Computed values

polar orthorhombic (Pca21) HfO2 with Li on 6.25% of the cation sites and compensating vacancies on 4.69% of the O sites, fully relaxed (zero stress), one Hf30Li2O61 SQS realization, single ferroelectric domain, Voigt axes 1 ∥ long lattice vector and 3 ∥ P counted from fluorite; PBEsol (remark: not checked against measurements); effective piezoelectric coefficient d33,f of a clamped film along c -1.15 pm/V
polar orthorhombic (Pca21) Hf0.5Zr0.5O2 with Al on 6.25% of the cation sites, Ti on 3.12% of the cation sites and compensating vacancies on 1.56% of the O sites, stress-free, one quasi-random Zr15Hf14Al2TiO63 cell, single domain, axis 1 the long one and 3 along the polarization as counted from fluorite; r²SCAN+rVV10 (remark: not checked against measurements); effective piezoelectric coefficient d33,f of a clamped film along c -4.55 pm/V
w-ZnO:Cd with Cd at 8.33% of cation sites, (0001) film, equibiaxial strain -2%, one SQS realization (Zn44Cd4O48), single polarization domain; r²SCAN+rVV10 (remark: this method missed its lab check); piezoelectric modulus d33,f of a laterally clamped film along the surface normal 4.47 pm/V
vacancy-compensated, anion-doped Pca2₁ Hf0.5Zr0.5O2 with N on 3.12% of anion sites and 1.56% of O sites empty, (111) film, +2% biaxial strain, Hf16Zr16O61N2 SQS cell, single domain, axis 1 = long axis, axis 3 ∥ P (fluorite reference); r²SCAN+rVV10 (remark: not checked against measurements); piezoelectric modulus d33,f of a laterally clamped film along the surface normal -0.55 pm/V
polar orthorhombic (Pca21) HfO2 with Lu on 6.25% of the cation sites and compensating vacancies on 1.56% of the O sites, (111) film, -2% biaxial strain, Hf30Lu2O63 SQS cell, single domain, axis 1 = long axis, axis 3 ∥ P (fluorite reference); PBEsol (remark: not checked against measurements); piezoelectric modulus d33,f of a laterally clamped film along the surface normal -2.56 pm/V
o-ZrO2 (Pca21) with 12.5 cation % Al filled layer by layer into adjacent cation planes stacked along [001] and compensating vacancies at 3.12% of the O positions, zero stress, Zr28Al4O62 supercell, single domain, axis 1 ∥ long axis, axis 3 ∥ P (fluorite reference); PBEsol (remark: not checked against measurements); effective piezoelectric coefficient d33,f of a clamped film along c -3.12 pm/V